GFN1-xTB (tight binding) gives trigonal Al2Ga6P7As [P3m1] ((0001)-plane biaxial strain: +1.5%) a strain energy of 4.676 meV/atom and a mean in-plane stress (negative in compression) of 2.173 GPa.
rigid-ion Morse (force field) gives tetragonal Ti3SrBa2O9 [P4mm] ((100)-plane biaxial strain: +1%) (remark: doubtful) a strain energy of 1.665 meV/atom and a mean in-plane stress (negative in compression) of 2.094 GPa.
PET-MAD-S 1.6 (machine-learned potential) predicts that triclinic Ga5In2As7 [P1] ((100)-plane biaxial strain: -2.4%) has a strain energy of 10.62 meV/atom and a mean in-plane stress (negative in compression) of -3.056 GPa.
rigid-ion Morse (force field) gives tetragonal BST50 [P4/mmm] ((100)-plane biaxial strain: +0.75%) a strain energy of 0.948 meV/atom and a mean in-plane stress (negative in compression) of 1.636 GPa.